Q: What does r2SCAN+rVV10 give for trigonal CaI2InTe in #164?
A: The calculated density is 4.65 g cm⁻³, the energy relative to competing phases is 7 meV per atom and the cohesive energy of the solid is 3.33 eV/atom.

Q: What does r2SCAN+rVV10 give for tetragonal Pd2SeTh2 in #139?
A: The spin polarization of the current (negative for minority spin) is 0.0 %, the root-mean-square band velocity at EF is 5.66 10⁵ m/s, the ħω_p (minimum over directions) is 0.89 eV, the electron mean free path–resistivity product λρ_0 is 21.8 10⁻¹⁶ Ω m², the resistivity times electron mean free path along the axis where the product is smallest is 15.0 10⁻¹⁶ Ω m² and the resistivity × electron MFP, worst axis is 231.3 10⁻¹⁶ Ω m².

Q: What does r2SCAN, of the electrons alone, at long wavelengths give for α-AlF3 in #167?
A: The refractive index (RI) is 1.389 and the birefringence is 0.001.
Measurements on AlF3 (R-3c) find a refractive index of 1.38 (at 589 nm).

Task: estimate the r²SCAN result for tetragonal Al2CuLi in #123.
Answer: calculated density 3.77 g cm⁻³, energy relative to competing phases 101 meV per atom, cohesive energy of the solid 3.31 eV/atom and electronic density of states at the Fermi level N(EF) 0.24 per eV per atom

Q: What does r²SCAN give for GaAl4Sb5O20 in C2/m?
A: The electron density-of-states effective mass is 0.31 m_0, the effective electron mass mn* in the direction of lowest mass is 0.27 m_0, the effective electron mass mn* in the direction of largest mass is 0.39 m_0, the vertical energy gap from the conduction band edge to the next band up is 2.21 eV, the DOS effective mass md* for holes is 1.38 m_0 and the hole effective mass in the lightest direction is 1.06 m_0.

Q: What does r²SCAN give for tetragonal S3SiY4 in #139?
A: The E_f is -2.0 eV/atom.

Task: estimate the r²SCAN result for monoclinic Al2S3 in #9.
Answer: E_f -1.2 eV/atom
Measurements on Al2S3 (P61) find a formation enthalpy of -724 kJ/mol (single crystal, 298 K).

Q: What does r²SCAN give for tetragonal As2BiO8Sm in #82 (remark: 4f levels left out)?
A: The computed VBM–CBM gap is 4.3 eV.